Computed values

PBE run on ScAlB2N4 in P3m1 finished: E_f = -0.78 eV per atom